## As1 Br3 Zn3 (space group Pm)
r²SCAN results
static dielectric constant κ: 8.6

## GaYO$_2$Se (space group P4mm, tetragonal)
GGA-PBEsol results
remark: doubtful
static dielectric constant κ: 12.8

## ordered Ba$_{2.5}$Sr$_{0.5}$OS$_2$ (space group C2/m, monoclinic)
GGA-PBEsol results
static dielectric constant κ: 34.4

## Zn$_3$BeS$_2$Se$_2$ (space group Cmm2, orthorhombic)
GGA-PBEsol results
static dielectric constant κ: 9.2

## TlTeS (space group P1), +1.5% biaxial strain in the (001) plane
GGA-PBEsol results
remark: doubtful
static dielectric constant κ: 52.5

## LiNbO3-type TiZnO$_3$, biaxially strained by +3% in the (0001) plane
GGA-PBEsol results
static dielectric constant κ: 51.1
experimental value: unstrained TiZnO3 (R-3): static permittivity = 20 (at 1 MHz)

## MgCd2PClI2 (space group Pm), on the lattice of MgCd2AsClI2
GGA-PBEsol results
static dielectric constant κ: 8.5

## NaBrF$_2$ (space group P6$_3$/mmc, hexagonal), under 12 GPa
r²SCAN results
remark: doubtful
static dielectric constant κ: 4.7

## ordered Zn$_{0.5}$Hg$_{0.5}$TiO$_3$ (space group R3, rhombohedral), +1.2% uniaxial strain parallel to [0001]
GGA-PBEsol results
static dielectric constant κ: 30.9

## RhNa$_2$CsCl$_6$ (space group R$\bar{3}$, rhombohedral), under 2 GPa
GGA-PBEsol results
static dielectric constant κ: 4.7

## Mg$_2$SiO$_4$ (space group Fd$\bar{3}$m, cubic)
r²SCAN+D3(BJ) results
static dielectric constant κ: 7.4
experimental value: Mg2SiO4 (forsterite, Pnma): static permittivity = 6.2 (298 K)

## LaBi2O4Br (space group P4/mmm), +1.6% uniaxial strain along [100]
GGA-PBEsol results
static dielectric constant κ: 35.0